Simulation summary

Within optB88-vdW//r2SCAN+rVV10, the reaction Hf(NMe2)4 → HfC8H24N4(H)* (in which the surface's O-H bond parts, with what it took from the surface in brackets; Hf(NMe2)4 = tetrakis(dimethylamido)hafnium) at a full inhibitor layer of 1-hexyne (bound by BuCCH + OH* → C6H9* + H2O; 5.0 per nm²) on a-HfO2 with an OH site density of 6.7 sites/nm² (supercell area of 1.19 nm²) (remark: not checked against measurements; a higher saddle may lie on the way; an unconfirmed saddle; one patch of a glass that a learned potential made; the inhibitors move aside, over an unknown barrier) is found to have a ΔE‡ relative to the separated reactants of 1.80 eV and an activation energy from the adsorbed state of 2.86 eV.
Within transition-state theory on r2SCAN+rVV10, the reaction O-[C3H9Si]* + Si(NCO)4 → O-Si(NCO)3* + [C3H9Si]NCO at a full inhibitor layer of (dimethylamino)trimethylsilane (bound by SiMe3(NMe2) + H* → SiC3H9* + C2H7N; 2.8 per nm²) on a-SiO2 with an OH site density of 4.1 sites/nm² (1.45 nm² surface unit cell, gas-phase pressure of 10 Pa) (remark: not checked against measurements; an unconfirmed saddle; one patch of a glass that a learned potential made; the slab has a lower form; with estimated vibrations) is found to have an Arrhenius activation energy of the reaction from the adsorbed state at 250 °C of 2.44 eV, a base-10 logarithm of the Arrhenius A factor for reaction from the adsorbed precursor state in s⁻¹ at 250 °C of 10.0, a log10 k_fwd (k_fwd in s⁻¹, adsorbed reactant) at 250 °C of -13.5, a log10(k_rev/s⁻¹) at 250 °C of -11.3 and a log10 of the reactive sticking coefficient at 250 °C of -24.7.
Within transition-state theory on rev-vdW-DF2//r2SCAN+rVV10, the reaction Mo(CO)6 → Mo(CO)5* + CO* at a full inhibitor layer of (dimethylamino)dimethyl(octyl)silane (bound by SiMe2(nOct)(NMe2) → SiC12H28N* + ½ H2; 1.1 per nm²) on clean TiN(100) surface (1.78 nm² surface unit cell, gas-phase pressure of 10 Pa) (remark: not checked against measurements; from a constrained structure, not a true saddle; its electronic state is in doubt; with estimated vibrations) is found to have a log10(k_rev/s⁻¹) at 250 °C of 12.4.
The reaction C4H7O* + H2 → butanal + H* at a full inhibitor layer of butanal (bound by butanal → C4H7O* + ½ H2; 5.4 per nm²) on pristine Pt(111) (supercell area of 1.67 nm²) was studied in r2SCAN+rVV10 (remark: this method missed its lab check on layers' densities and losses; a barrierless path may exist; a higher saddle may lie on the way; an unconfirmed saddle), where its ΔE‡ relative to the separated reactants equals 0.44 eV.
The reaction HfCl4 → HfCl3* + Cl* at a full inhibitor layer of butanethiol (bound by BuSH → C4H9S* + ½ H2; 5.0 per nm²), less one molecule per cell, on (110) face of molybdenum with a half monolayer of atomic oxygen adsorbed in threefold hollow positions (2×1 periodicity) (supercell area of 1.82 nm²) was studied in rev-vdW-DF2//r2SCAN+rVV10 (remark: not checked against measurements; the inhibitors move aside, over an unknown barrier; the reference layer relaxed to a lower form), where its energy change of reaction from isolated reactants to adsorbed products equals -0.65 eV.
Within transition-state theory on r2SCAN+rVV10, the reaction Ru(cymene)(chd) → C16H21Ru* + H* (by C-H scission; Ru(cymene)(chd) = (1,3-cyclohexadiene)(p-cymene)ruthenium) at a full inhibitor layer of bis(dimethylamino)dimethylsilane (bound by SiMe2(NMe2)2 → SiC6H17N2* + ½ H2; 1.9 per nm²), less one molecule per cell, on pristine Ru(0001) (1.57 nm² surface unit cell, gas-phase pressure of 10 Pa) (remark: not checked against measurements; a spectator ligand has slipped on or left its metal; from a constrained structure, not a true saddle; the top may be a constrained point on the way into the layer; with estimated vibrations) is found to have a log10(k_rev/s⁻¹) at 250 °C of 1.2.
Within transition-state theory on rev-vdW-DF2//r2SCAN+rVV10, the reaction Ru(C6H6)(chd) → Ru(C6H6)* + chd (Ru(C6H6)(chd) = (benzene)(1,3-cyclohexadiene)ruthenium) on beta-Si3N4 (0001) with 6.0 OH and 6.0 NH groups per nm² (1.50 nm² surface unit cell, gas-phase pressure of 10 Pa) (remark: this method missed its lab check on sticking probabilities; a higher saddle may lie on the way; a lower path may exist; a structure isn't fully relaxed; the saddle covers only part of the step; the saddle may be that of another motion; the slab has a lower form; with estimated vibrations) is found to have a base-10 logarithm of the per-site net rate in s⁻¹ at 150 °C, assuming no competing reactions of -38.3, a base-10 logarithm of the per-site net rate in s⁻¹ at 250 °C, assuming no competing reactions of -31.3, a base-10 logarithm of the per-site net rate in s⁻¹ at 350 °C, assuming no competing reactions of -26.5 and a base-10 logarithm of the per-site net rate in s⁻¹ at 450 °C, assuming no competing reactions of -23.1.
The reaction MoCl5 → MoCl4* + Cl* at a full inhibitor layer of phenylphosphonic acid (bound by PhPO3H2 + OH* → PC6H6O3* + H2O; 3.6 per nm²), less one molecule per cell, on a-Al2O3 with an OH site density of 7.2 sites/nm² (1.11 nm² surface unit cell, gas-phase pressure of 10 Pa) was studied in transition-state theory on HSE06-D3(BJ)//r2SCAN+rVV10 (remark: not checked against measurements; an unconfirmed saddle; one patch of a glass that a learned potential made; the reference layer relaxed to a lower form; the slab has a lower form; with estimated vibrations), where its log10 k_fwd (k_fwd in s⁻¹, adsorbed reactant) at 400 °C equals -3.3.
Within transition-state theory on optB88-vdW//r2SCAN+rVV10, the reaction C4H9S* + H2O → BuSH + OH* at a full inhibitor layer of butanethiol (bound by BuSH → C4H9S* + ½ H2; 6.1 per nm²) on pristine W(110) (1.48 nm² surface unit cell, gas-phase pressure of 10 Pa) (remark: r2SCAN+rVV10 missed its lab check on layers' densities and losses) is found to have a log10(k_rev/s⁻¹) at 250 °C of 11.5, an activation energy from the local Arrhenius slope for gaseous product desorption at 250 °C of 1.19 eV, a log10(k_des/s⁻¹) of the gaseous product at 250 °C of 7.3 and a log10 of the reactive sticking coefficient at 250 °C of -11.8.
Trihydrido(trimethylamine)aluminium adsorbed on a full inhibitor layer of butanethiol (bound by BuSH → C4H9S* + ½ H2; 6.1 per nm²), less one molecule per cell, on pristine Cu(111) (supercell area of 1.48 nm²) was studied in transition-state theory on r2SCAN+rVV10 (remark: not checked against measurements; it binds more strongly between the inhibitors; rates may be too high at low temperature; with estimated vibrations), where its log10(k_des/s⁻¹) for molecular desorption at 150 °C equals 12.9.
Within transition-state theory on optB88-vdW//r2SCAN+rVV10, the reaction Si-H* + MoO2Cl2 → Si-(MoO2Cl2·H)* on Si(100)-(2×1) surface with one NH2 and one H per dimer and all NH2 groups aligned on one side of the row (1.18 nm² surface unit cell, gas-phase pressure of 10 Pa) (remark: r2SCAN+rVV10 missed its lab check on sticking probabilities; an approximate top, which may be no true saddle) is found to have a log10 k_fwd (k_fwd in s⁻¹, adsorbed reactant) at 250 °C of 4.8.